{"formula": "CdGaTe2I", "sg": "Cm", "xc": "DD-RSH-CAM with spin-orbit coupling", "calculated DD-RSH-CAM minimum direct gap minus fundamental gap [eV]": 0.02}
{"formula": "Ga2O3 (gallium sesquioxide)", "sg": "Fddd, No. 70", "xc": "DD-RSH-CAM with spin-orbit coupling", "calculated DD-RSH-CAM minimum direct gap minus fundamental gap [eV]": 0.00}
{"formula": "α-aluminium orthophosphate", "xc": "DD-RSH-CAM", "calculated DD-RSH-CAM minimum direct gap minus fundamental gap [eV]": 0.09}
{"formula": "antiperovskite Mg3NSb", "xc": "DD-RSH-CAM with spin-orbit coupling", "calculated DD-RSH-CAM minimum direct gap minus fundamental gap [eV]": 0.21}